LDA predicts that W3C (tritungsten carbide) (space group Pnma) (-0.8% biaxial strain in the (010) plane) has an atomic volume of 12.6 Å^3/atom.
r2SCANh gives TlYS2 (space group R-3m) (on the lattice of TlBiS2) a calculated band-gap energy of 2.32 eV.
PBE predicts that GeSi2N4 (space group P21/m) (+0.5% uniaxial strain along [001]) has a hole conductivity effective mass (directional harmonic mean) of 1.164 m0, an energy difference ΔE with respect to the unstrained lattice of 0.231 meV/atom and a uniaxial tensile stress (negative in compression) of 1.415 GPa.
HSE06@PBE gives CO2 (carbon dioxide) (space group P6222) a calculated band-gap energy of 8.51 eV.
PBEsol gives LaYGa2O6 (space group P4/mmm) (at 2 GPa) an a-axis length of 3.815 Å, a c-axis lattice parameter of 7.623 Å, a volumetric mass density of 6.933 g/cm3, an average nearest-neighbor distance of 2.056 Å, a shortest bond length from O to its first coordination sphere of 1.881 Å and a longest O bond length in the first coordination shell of 1.930 Å.
MS2 predicts that MgAl (space group P4/mmm) has a DOS within ~0.4 eV of EF of 0.395 states/eV per atom.
r²SCAN gives AlBN2 (space group R3m) (-1% biaxial strain in the (0001) plane) an atomic volume of 8.1 Å^3/atom.
RPBE gives zinc blende gallium arsenide (space group F-43m) (+1.5% biaxial strain in the (001) plane, other dimensions held) an energy difference ΔE with respect to the unstrained lattice of 4.253 meV/atom and a half-trace of the in-plane stress tensor (compression negative) of 1.811 GPa.